Calculated properties

r²SCAN predicts that the (101) facet of FK2O3P [Pnma] (top layer 2 O, then K) has an energy of occupied surface states above the valence band maximum of 0.65 eV, a depth of empty surface states below the conduction band minimum of 0.60 eV and a scalar surface stress ½ Tr f (positive if tensile) of 0.1 N/m. r²SCAN gives the (001) surface of Ba9Ge4O [I4/m] (ending in Ba9Ge4O over Ba9Ge4O) an energy of occupied surface states above the valence band maximum of 0.10 eV and a scalar surface stress ½ Tr f (positive if tensile) of 0.7 N/m. r2SCAN+U gives the (10-1) surface of Ca2CrTaO6 [P21/c] (ending in 2 O over O) an energy of occupied surface states above the valence band maximum of 0.44 eV, a depth of empty surface states below the conduction band minimum of 0.49 eV and a scalar surface stress ½ Tr f (positive if tensile) of 2.0 N/m. r²SCAN gives the (110) facet of N12OP6Zn4 [I-43m] (top layer half a layer of P, then 2 N, Zn and P2N3) an energy of occupied surface states above the valence band maximum of 1.52 eV, a depth of empty surface states below the conduction band minimum of 0.43 eV and a scalar surface stress ½ Tr f (positive if tensile) of 3.8 N/m. r2SCAN+U gives the (001) facet of O4TiV [C2/m] (top layer O, then VO) an energy of occupied surface states above the valence band maximum of 0.46 eV and a scalar surface stress ½ Tr f (positive if tensile) of 0.9 N/m. r²SCAN gives the (001) facet of Ge4Lu6O17 [P2/c] (top layer Lu, then O and O) an energy of occupied surface states above the valence band maximum of 0.32 eV, a depth of empty surface states below the conduction band minimum of 0.50 eV and a scalar surface stress ½ Tr f (positive if tensile) of 0.5 N/m. r²SCAN gives the (100) facet of AlS5Sr2Y [Cmc21] (top layer AlS5Sr2Y, then AlS5Sr2Y) an energy of occupied surface states above the valence band maximum of 0.46 eV and a scalar surface stress ½ Tr f (positive if tensile) of -0.1 N/m. r²SCAN gives the (001) surface of InGa2AlO6 [C2/c] (ending in O over 2 O) an energy of occupied surface states above the valence band maximum of 0.49 eV, a depth of empty surface states below the conduction band minimum of 0.10 eV and a scalar surface stress ½ Tr f (positive if tensile) of 1.6 N/m. r²SCAN gives the (100) surface of Al2MoO6 [P42/mnm] (ending in 3 O over Al2Mo) an energy of occupied surface states above the valence band maximum of 0.57 eV and a scalar surface stress ½ Tr f (positive if tensile) of 0.4 N/m. r²SCAN gives the (310) facet of O4SnZn2 [Cmmm] (top layer half a layer of O, then Zn, half a layer of O and Sn) an energy of occupied surface states above the valence band maximum of 0.75 eV and a scalar surface stress ½ Tr f (positive if tensile) of -0.5 N/m. r²SCAN predicts that the (001) facet of scheelite-type BaMoO4 [I41/a] (top layer 2 O, then BaMo) has an energy of occupied surface states above the valence band maximum of 0.10 eV and a scalar surface stress ½ Tr f (positive if tensile) of 0.7 N/m. r²SCAN predicts that the (111) facet of double perovskite Ba2InNbO6 (top layer half a layer of In, then BaO3) has an energy of occupied surface states above the valence band maximum of 0.18 eV, a depth of empty surface states below the conduction band minimum of 2.42 eV and a scalar surface stress ½ Tr f (positive if tensile) of -1.2 N/m.